DFT results

We ran r²SCAN on SrCdP2O7 (P21/c) and found that its electron density-of-states effective mass is 0.58 m_e, its Nc at 300 K is 1.1e+19 per cm³, its ΔE to next CB is 0.52 eV, its mh* is 7.2 m_e, its valence band DOS mass is 9.9 m_e and its Nv at 300 K is 7.8e+20 per cm³.
We ran r2SCAN+rVV10 on KAuUTe3 (Cmcm) and found that its average electron effective mass is 2.30 m_e.
We ran r²SCAN on Y3Zn2Ga7 (Cmmm) and found that its resistivity–mean free path product along the worst axis is 26.5 ×10⁻¹⁶ Ω m².
When Li2PbTeO6 (Pnn2) is calculated with HSE, the calculated Eg (direct) is 3.11 eV, the calculated band gap with SOC is 3.10 eV and the calculated direct gap Eg,dir with spin-orbit coupling included is 3.13 eV.